Computed values

With GGA-PBEsol, we obtain for MoCrO₆ (space group P4/mmm, tetragonal) a N(E) within ~0.2 eV of EF of 0.487 states/eV per atom.
With r²SCAN, we obtain for AlGaIn₄As₆ (space group Cm, monoclinic) (-0.8% biaxial strain in the (001) plane) an a of 18.26 Å, a unit-cell edge length b of 4.178 Å, a lattice constant c of 8.463 Å, a density of 5.311 g/cm3, a mean distance to the closest neighbouring atom of 2.547 Å and a d_min(In–first shell) of 2.611 Å.